DFT results

| Formula | Space group | Case | Method | Remark | Result |
|---|---|---|---|---|---|
| AlGa4PSb4 | R3m | Zn on the Ga site (site 3 of 4), 1 in 12 | LDA | - | density of electronic states g(E) within roughly 0.4 eV on either side of the Fermi level 0.146 states/eV per atom |
| InNbTaC | P-6m2 | Zr on the Ta site, 1 in 8 | BEEF-vdW | - | density of electronic states g(E) within roughly 0.4 eV on either side of the Fermi level 0.426 states/eV per atom |
| Al4RuOs | Pmc21 | - | HSE06 | - | density of electronic states g(E) within roughly 0.4 eV on either side of the Fermi level 0.305 states/eV per atom |
| Co7Rh2Ru3 | P3m1 | Ag on the Ru site (site 1 of 3), 11.1% Ag | PBEsol | - | density of electronic states g(E) within roughly 0.4 eV on either side of the Fermi level 1.155 states/eV per atom; spin polarisation near the Fermi level -14.96 %; net spin magnetisation per cell 36.09 Bohr magnetons; maximum site-projected spin moment 1.783 Bohr magnetons |
| AlB2-type magnesium diboride | P6/mmm | Ge on the Mg site, 1 in 8 | r²SCAN | - | density of electronic states g(E) within roughly 0.4 eV on either side of the Fermi level 0.203 states/eV per atom |
| PtRuO4 | P21/c | - | r²SCAN | - | density of electronic states g(E) within roughly 0.4 eV on either side of the Fermi level 0.446 states/eV per atom |
| TaRuO4 | I41md | - | PBEsol | - | density of electronic states g(E) within roughly 0.4 eV on either side of the Fermi level 0.368 states/eV per atom; spin polarisation near the Fermi level -0.78 %; maximum site-projected spin moment 0.416 Bohr magnetons |
| AgHfGe2 | P4/nmm | - | r²SCAN | - | density of electronic states g(E) within roughly 0.4 eV on either side of the Fermi level 0.365 states/eV per atom |
| CuAu | P-3m1 | - | r2SCAN+rVV10 | doubtful | density of electronic states g(E) within roughly 0.4 eV on either side of the Fermi level 0.303 states/eV per atom |
| Zr3HfSb2P2 | Cm | - | r2SCAN+SOC | - | density of electronic states g(E) within roughly 0.4 eV on either side of the Fermi level 0.289 states/eV per atom |
| Ti2CaO4 | Cmcm | Se on the O site (next to 2 Ca and 3 Ti), 1 in 24 | r²SCAN | - | density of electronic states g(E) within roughly 0.4 eV on either side of the Fermi level 0.422 states/eV per atom |
| FeBe12 | I4/mmm | Ti on the Fe site, 1 in 4 | PBEsol | - | density of electronic states g(E) within roughly 0.4 eV on either side of the Fermi level 0.230 states/eV per atom; spin polarisation near the Fermi level -11.96 %; net spin magnetisation per cell 2.84 Bohr magnetons; maximum site-projected spin moment 1.032 Bohr magnetons |